{"compound": "tetragonal IrCo2Ga3", "space_group": "No. 123", "system": "V_Ir⁰, relative to the pure elements, supercell of 24 atoms", "method": "SevenNet-0 (machine-learned potential)", "formation energy E_f [eV]": 0.49}
{"compound": "trigonal ScSbGe2Se5", "space_group": "No. 156", "method": "rVV10", "calculated density [g/cm³]": 5.188, "average nearest-neighbor distance ⟨dNN⟩ [Å]": 2.774, "lattice constant a [Å]": 4.021, "unit-cell parameter c [Å]": 16.15, "average bond length from Sc to its 6 closest atoms [Å]": 2.773, "average bond length from Sb to its 6 closest atoms [Å]": 2.963}
{"compound": "Li2NbBiO6", "space_group": "R-3", "system": "(11-20) surface, 10.4 Å film", "method": "HSE06@PBE", "calculated min. direct gap [eV]": 2.454}
{"compound": "LaScTaNbO8", "space_group": "I-4", "method": "rSCAN", "remark": "doubtful: the cell and its end members may not have kept one structure", "energy relative to the composition-weighted average of LaScTa2O8 and LaScNb2O8 in their I-4 forms [meV atom⁻¹]": -1.223}